Computed values

Within rev-vdW-DF2, the reaction Ta(CH3C(CH2)CH3)I4* → TaI4* + CH3C(CH2)CH3* on Al-terminated Al3Ta(110) (remark: this method missed its lab check; close to its periodic image, so may depend on the cell's size) is found to have an activation energy (E_a) relative to the adsorbed reactant state of 0.20 eV. a 2-atom Ir cluster on monolayer MoSe2 was studied in r²SCAN+rVV10 (remark: this method missed its lab check; reactions weren't searched for, so a lower one may exist), where its ΔE (surface-bond-breaking vs lowest-energy intact configuration) equals -2.92 eV. The recoil ejection of F from the surface of initially clean Cu(111) with 1.5 F atoms added per nm² (kick along the outward normal to the F atom, which has 3 F-Cu bonds to the surface and is outermost, 0.66 nm² cell at 0 K) was studied in DFT-r2SCAN, where its mean length of its F-Cu bonds to the surface (before the kick) equals 2.07 Å, its Bader charge on the kicked F atom before the kick equals -0.73 e and its mean Bader charge on the bonded Cu neighbors before the kick equals 0.19 e. An O atom (bonded to 1 Ga and 2 Zn; 3.42 Å from the defect) at an O vacancy holding two H (charge +2; as one H on metal and a hydroxyl; the missing O was bonded to 1 Ga and 3 Zn; nearest metals Zn at 1.8 Å, Zn at 1.9 Å, Zn at 2.1 Å, Ga at 2.4 Å and In at 3.4 Å) in amorphous In-Ga-Zn oxide (In:Ga:Zn = 1:2:1) was studied in DFT-r2SCAN (remark: not checked against measurements; a learned potential made the glass; without the cell's charged background, about 0.2 eV higher per unit of positive charge; with the core hole its sign may differ), where its initial-state O 1s core-level binding energy shift relative to the O average in the defect-free film equals -0.60 eV and its initial-state O 1s core-level binding energy shift relative to the same atom in the defect-free structure equals 0.04 eV. e + MnH(CO)2 → CO + MnH(CO)+ + 2e (dissociative ionization, gas phase) was studied in r²SCAN-D4//ωB97X-D3(BJ) (remark: not checked against measurements; a ground state's spin is unsure), where its thermochemical onset at 0 K equals 8.04 eV. a perovskite SrTiO3 supercell of 4 formula units with 1 Ti replaced by Al and another 1 by Ta (lowest arrangement found, stress-free, space group P4/m, pseudocubic axes a ≤ b ≤ c, single domain at 0 K and fixed strain) was studied in DFT-PBEsol (remark: the same calculation in r2SCAN+rVV10 missed its lab check; functionals disagree over twofold along one direction; omits the quantum motion that keeps real SrTiO3 non-polar), where its directionally averaged static relative permittivity ε_r equals 135, its ε_s along a equals 71.4, its b-axis static dielectric constant equals 71.4 and its static dielectric constant along c equals 261. Within harmonic transition-state theory on RPBE//rev-vdW-DF2, the breakup of surface-bound SiHN(CH3)2 into surface-bound SiN(CH3)2 and H fragments on (021)-oriented, Si-terminated C49 TiSi2 (crystal axes chosen so that a < c < b) is found to have a log10 k_fwd (s⁻¹) at 200 °C of 12.8, a log10 k_fwd (s⁻¹) at 300 °C of 13.1, a log10 k_fwd (s⁻¹) at 400 °C of 13.1 and a log10 of the reverse rate constant in s⁻¹ at 300 °C, per site at unit coverages of 6.7. Within PBEsol (partly with r²SCAN force constants) + T-matrix and Boltzmann transport, a Fe_{C} center in 3C-silicon carbide (F-43m) (neutral, Fe relaxed off the site, like an interstitial beside a vacancy, 1e20 defects/cm³, 300 K, relaxation-time approximation) (remark: the same calculation in r2SCAN missed its lab check; may not be converged in the phonon mesh; from a small supercell, whose images affect the defect strongly; rough, as a distortion around the defect is nearly unstable) is found to have a 50% accumulation frequency of the lattice thermal conductivity of 3.8 THz and a phonon MFP Λ at κ_cum/κ_L = 50% of 330 nm.